Simulation summary

According to PET-OMat-S (machine-learned potential), La2Ag3Al4Ge (P-4m2) (remark: without LO-TO splitting) has a highest zone-center phonon of 294 cm⁻¹.
At the N12 level, PbCd3S3Se (R3m) shows a volume of 27.9 Å³ per atom.
According to rev-vdW-DF2, H₃CdSCl₃ (Pm) has a volume of 18.0 Å³ per atom.
According to rev-vdW-DF2, the Ru-Pt-Ni compound Ru₃PtNi₂ (Pmma) (remark: doubtful: it includes the strain energy of another functional's geometry) has a formation energy of 0.16 eV per atom.
According to WC, LaPtPb2Si (I4mm) has a density of states within about 0.2 eV of the Fermi level of 0.322 states/eV per atom.
At the HSE06 hybrid DFT level, Sc6AsS4 (Cmcm) shows a theoretical band gap of 0.00 eV.
At the rev-vdW-DF2 level, indium zinc iodide (InZnI₃) (C2/m) shows an onset of strong absorption (10 per μm) of 2.900 eV, a reflectance at 589 nm of 22.02 %, a refractive index at 589 nm of 2.768, an extinction coefficient at 589 nm of 0.000, a refractive index at 193 nm of 1.697 and an extinction coefficient at 193 nm of 1.376.
According to vdW-DF3-opt2, lead mercury selenide (PbHgSe₂) (I-42d) has a volume of 34.6 Å³ per atom.
At the OFR2 level, CeGa (R-3m) shows a density of states within about 0.2 eV of the Fermi level of 1.146 states/eV per atom and a mean Fermi velocity of 3.826 10⁵ m/s.
According to PET-MAD-S 1.6 (machine-learned potential), Mg₂SSe (Fmmm) has an energy relative to the Pmmn order of 0.089 meV/atom.
At the DFT-LDA level, the Ru-Pt-Ni compound Ru₆PtNi₂ (P-3m1) (at 3 GPa) shows a theoretical band gap of 0.00 eV.
According to DFT-LDA, the Pt-Co-Pd compound PtCo₂Pd (P3m1) (remark: doubtful) has a magnetocrystalline anisotropy (positive for an easy axis) of 0.189 meV/atom and a magnetocrystalline anisotropy per volume (positive for an easy axis) of 2.410 MJ/m³.
At the MACE-MPA-0 (machine-learned potential) level, the W-Ir-Rh compound W₆IrRh (Pm-3) (remark: without LO-TO splitting) shows a highest zone-center phonon of 146 cm⁻¹.
According to HSE06+D3(BJ), LuHI2 (P63/mmc) (remark: doubtful: it includes the strain energy of another functional's geometry) has a formation energy of -1.55 eV per atom.
At the WC level, lead tin hafnium oxide (Pb₂SnHf₃O₉) (Cmmm) (remark: doubtful: it includes the strain energy of another functional's geometry) shows a formation energy of -2.49 eV per atom.
According to HSE06 hybrid DFT, In₄Al₂P₃As₃ (P3m1) has an onset of strong absorption (10 per μm) of 2.861 eV, a reflectance at 589 nm of 28.65 %, a refractive index at 589 nm of 3.295, an extinction coefficient at 589 nm of 0.161, a refractive index at 193 nm of 1.573 and an extinction coefficient at 193 nm of 2.833.